DFT results

At the rigid-ion Morse (force field) level, BaSrTi2O6 (BST 50/50) (P4/mmm, No. 123) (remark: without LO-TO splitting) shows a highest phonon wavenumber at q = 0 (without LO–TO splitting) of 697 cm^-1.
According to MACE-MPA-0 (machine-learned potential), PtCo2Ni (P4/mmm, No. 123) (remark: without LO-TO splitting) has a highest phonon wavenumber at q = 0 (without LO–TO splitting) of 218 cm^-1.
According to DFT (r2SCAN), ordered Si0.5Sn0.5 (Imm2, No. 44) (remark: without LO-TO splitting) has a highest phonon wavenumber at q = 0 (without LO–TO splitting) of 433 cm^-1.
According to DFT (r2SCAN), In2GaAl2P5 (R3m, No. 160) (+1.2% uniaxial strain parallel to [1-100]) (remark: without LO-TO splitting) has a highest phonon wavenumber at q = 0 (without LO–TO splitting) of 459 cm^-1.